First-principles data

With MS-B86bl, we obtain for Pt1 S1 Si1 in Pca2$_{1}$, No. 29 an average volume per atom of 16.2 Å3/atom.
With PBEsol, we obtain for Cr1 F6 Pt1 in P$\bar{3}$1c, No. 163 an average volume per atom of 12.1 Å3/atom.